{"compound": "ZnO (zinc oxide)", "system": "vanadium dopant on a zinc site, charge +1, spin 1, about C3v symmetry, nucleus: Zn with 4 O at 1.95 to 2.04 Å, 3.22 Å from the atom with the most spin, mean of 3 alike", "method": "r²SCAN on HSE06 geometries", "remark": "the isotropic part lacks core polarization", "isotropic ⁶⁷Zn hyperfine coupling a [MHz]": 3.53, "axial ⁶⁷Zn hyperfine coupling b (A∥ = a + 2b) [MHz]": 0.21}
{"compound": "AlN (aluminum nitride)", "system": "zinc dopant on an aluminum site next to a titanium dopant on an aluminum site, charge +1, spin 1/2, about Cs symmetry, nucleus: Zn with 4 N at 1.95 to 2.21 Å, part of the defect, 2.21 Å from the atom with the most spin", "method": "r²SCAN on HSE06 geometries", "remark": "the isotropic part lacks core polarization", "isotropic ⁶⁷Zn hyperfine coupling a [MHz]": -49.0, "axial ⁶⁷Zn hyperfine coupling b (A∥ = a + 2b) [MHz]": 8.76}
{"compound": "InGaZnO4 (IGZO)", "space_group": "P2/m, #10", "system": "rhodium dopant on a gallium site, Ga and Zn ordered in rows, charge -1, spin 1/2, about Cs symmetry, nucleus: Zn with 4 O at 1.95 to 1.99 Å, 3.14 Å from the atom with the most spin, mean of 2 alike", "method": "hybrid DFT (HSE06)", "remark": "the isotropic part lacks core polarization", "isotropic ⁶⁷Zn hyperfine coupling a [MHz]": -5.01, "axial ⁶⁷Zn hyperfine coupling b (A∥ = a + 2b) [MHz]": -0.67}